DFT results

Formula & Symmetry & Case & Method & Remark & Work function [eV] \\
\hline
AgCu3Al2(11-20) & No. 156 & film thickness 8.2 Å & DFT (PBEsol) & - & 4.46 \\
W2Si(0 1 0) & No. 70 & film thickness 6.3 Å & DFT (PBEsol) & - & 4.41 \\
Ta2Co3Si(10-10) & No. 194 & film thickness 12.5 Å & DFT (r2SCAN) & - & 4.55 \\
Ni7Ge2Si & I4/mmm & (100) surface, 3.6 Å film & DFT (r2SCAN) & - & 4.72 \\
NbPtPd4(1 0 0) & No. 65 & film thickness 3.9 Å & rev-vdW-DF2 & - & 5.14 \\
Sn6SSe5 & C2/m & (010) surface, 6.3 Å film & hybrid DFT (HSE06) & - & 4.55 \\
Ta3W2Mo & P4/mmm & (110) surface, 6.8 Å film & DFT (r2SCAN) & - & 4.82 \\
NbRh2Al & - & (110) film, about 8 Å thick, with Cd for the outermost Al & hybrid DFT (HSE06) & - & 4.47 \\
Ti4MoIr3(1 0 0) & No. 139 & film thickness 6.6 Å & hybrid DFT (HSE06) & - & 4.60 \\
Ca3MgIn4(1 1 0) & No. 123 & film thickness 10.5 Å & hybrid DFT (HSE06) & doubtful: the cells may differ in a second way, such as a distortion that only some of them made, so their differences needn't come from the stated change & 3.22 \\
BiSb3Te6(1 0 0) & No. 44 & film thickness 8.7 Å & DFT (r2SCAN) & - & 4.39 \\
NbPt3Al2(1 0 1) & No. 123 & film thickness 10.9 Å & DFT (r2SCAN) & - & 4.49 \\
La5As4Bi(11-20) & No. 166 & film thickness 6.5 Å & hybrid DFT (HSE06) & - & 3.46 \\
LaNiGa(11-20) & No. 194 & film thickness 8.5 Å & DFT (PBEsol) & - & 3.66 \\
PdSe2 & - & slab model of the (11-20) surface, about 8 Å thick, with tin in place of the outermost palladium & SOGGA & doubtful & 4.24 \\
TiWN(1 1 0) & No. 109 & film thickness 6.0 Å & v2-sregTM & - & 3.74 \\
Pd4Au3Sn2(1 0 0) & No. 12 & film thickness 8.4 Å & DFT (PBEsol) & - & 4.68 \\
TaSn2(1 0 1) & No. 140 & film thickness 10.8 Å & hybrid DFT (HSE06) & - & 4.34 \\
Fe4Ir & - & slab model of the (110) surface, t_film ≈ 9 Å, surface ∥ parent {310}_cubic, outermost Fe → Ru & GAM & doubtful & 4.20 \\
BaRh2Sb(11-20) & No. 166 & film thickness 4.5 Å & DFT (PBEsol) & - & 3.78 \\
LiScIrSb & F-43m & (110) surface, 9.0 Å film & HISS & - & 2.44 \\
Pd4Cu3Al2(11-20) & No. 164 & film thickness 8.4 Å & DFT (r2SCAN) & - & 4.70 \\
Ca2ZnGa6(1 1 0) & No. 12 & film thickness 10.1 Å & HISS & doubtful: the cells may differ in a second way, such as a distortion that only some of them made, so their differences needn't come from the stated change & 3.27 \\
Pt4Pd3 & Immm & (100) surface, 6.9 Å film & hybrid DFT (HSE06) & - & 4.92 \\
CaInAs(1 1 0) & No. 129 & film thickness 11.7 Å & DFT (LDA) & - & 4.42 \\
UPtAl(10-10) & No. 189 & film thickness 11.9 Å & DFT (LDA) & - & 3.36 \\
Hf2Pt3 & I4/mmm & (001) surface, 21.8 Å film & DFT (r2SCAN) & - & 5.12 \\
Ni3B(1 0 0) & No. 63 & film thickness 4.1 Å & HSEsol & - & 4.93 \\
Ca3Zn2Si4(1 1 0) & No. 12 & film thickness 7.7 Å & hybrid DFT (HSE06) & - & 3.53 \\
SrZn2InGa(1 0 0) & No. 107 & film thickness 6.6 Å & BEEF-vdW & - & 3.80 \\
MgSc2Ni(1 1 0) & No. 123 & film thickness 4.5 Å & DFT (LDA) & - & 3.43 \\
TaNb2C2(11-20) & No. 166 & film thickness 9.4 Å & r2SCAN+SOC & - & 3.41 \\